Simulation summary

Zr6MnGe2 (P-62m, no. 189) was studied in r2SCAN, where its bulk resistivity times mean free path along the axis where the product is largest equals 32.4 ×10⁻¹⁶ Ω m² and its transport spin polarization Pt equals 32 %.